First-principles data

According to DFT-PBEsol, AlVO4 (space group P-421m, No. 113) has a ρ_calc of 4.100 g/cm3, an avg. NN distance r_NN of 1.804 angstrom, an a-axis lattice constant of 4.526 angstrom, a unit-cell parameter c of 5.612 angstrom and a mean bond length between the Al site and its 4 nearest neighbours of 1.806 angstrom.

At the PET-OMat-S (machine-learned potential) level, CoAg (space group P-6m2) shows a G_VRH of 43.21 GPa, an E_Hill of 116.2 GPa, an elastic stiffness coefficient c11 of 205.7 GPa, an elastic stiffness coefficient c12 of 119.2 GPa, an elastic stiffness coefficient c13 of 69.20 GPa and an elastic stiffness coefficient c33 of 203.1 GPa.

According to DFT-PBE, an atomically thin sheet of W2SSe3 (+0.5% equibiaxial in-plane strain) has an avg. NN distance r_NN of 2.527 angstrom, a thickness d from the bottommost to the topmost atom of 3.827 angstrom, a minimum first-shell coordination distance d_min of W of 2.471 angstrom and a maximum first-shell W–neighbour separation r_max of 2.826 angstrom.

According to DFT-PBEsol, WS3 (space group P6/mmm, No. 191) (under an applied pressure of 4 GPa) has an electronic DOS in a window of about ±0.4 eV centered on the Fermi energy of 0.524 states/eV per atom.

At the DFT-PBEsol level, Fe7Pt8Ni (space group Cmmm, No. 65) (under an applied pressure of 4 GPa) shows an a-axis lattice constant of 10.69 angstrom, a b lattice parameter of 14.71 angstrom, a unit-cell parameter c of 2.669 angstrom, a ρ_calc of 15.91 g/cm3, an avg. NN distance r_NN of 2.631 angstrom and a minimum first-shell coordination distance d_min of Pt of 2.628 angstrom.

At the DFT-PBE level, AlHf2VO8 (space group I-4) (+2.4% biaxial strain in the (001) plane) shows a volume of 11 A^3/atom.

In experiments on SiC (F-43m), the Poisson's ratio is 0.16 (β, cubic, polycrystal, CVD material), the microindentation hardness is 25.5 GPa (β), the longitudinal speed of sound is 11.2 km/s (cubic) and the Debye temperature is 1200 K (3C). In experiments on SiC (P63mc), the transverse speed of sound is 7.64 km/s (ceramic, pressureless sintered Enhanced Hexoloy, residual porosity, density 3.156 g/cm3, ultrasonic). According to DFT-PBE, zinc-blende SiC has a ν_H of 0.158, an empirical-model Hv of 28.66 GPa, a polycrystalline longitudinal sound velocity of 12.22 km s⁻¹, a transverse elastic wave velocity in the polycrystal of 7.787 km s⁻¹ and a Debye characteristic temperature from elastic data of 1159 K.

At the PET-OMat-S (machine-learned potential) level, ZrRuSi2 (space group Pmn21, No. 31) shows a G_VRH of 58.08 GPa, an E_Hill of 156.4 GPa, a ν_H of 0.347, a polycrystalline longitudinal sound velocity of 6.064 km s⁻¹, a transverse elastic wave velocity in the polycrystal of 2.938 km s⁻¹ and a Debye characteristic temperature from elastic data of 395.7 K.

According to RPBE, Sn4GeS3Te2 (space group R3m, No. 160) (remark: doubtful: it includes the strain energy of another functional's geometry) has a formation energy from the elements of -0.2 eV per atom.

At the DFT-PBE level, La2Si3N4O3 (space group P-421m, No. 113) shows a volume of 13 A^3/atom.

According to DFT-PBEsol, β-Ga2O3 (+4.5% isotropic strain within the (001) plane) has a strain-induced change in total energy of 40.65 meV per atom and a mean biaxial stress (tension positive) of 13.92 GPa.

At the GFN1-xTB (tight binding) level, B2NP (space group Cm, No. 8) (+1.5% biaxial (001) strain at constant perpendicular cell length) shows an effective mass of electrons of 0.71 m₀.

According to DFT-PBEsol, chalcopyrite CdSiAs2 has a lowest q = 0 optical phonon frequency ν_opt (minus sign if imaginary) of 44.69 cm^-1.

At the r2SCAN+D3(BJ) level, W2Sn2S7Se (space group Pm, No. 6) shows a formation energy from the elements of -0.4 eV per atom.

According to revPBE, a sheet of WTe2 has an average in-plane Young's modulus Y_2D of 83.21 N/m.

Experimentally, LiTaO3 (R3c) has a band gap of 4.8 eV. According to r2SCAN0, LiNbO3-type LiTaO3 has a computed band-gap energy of 6.4 eV.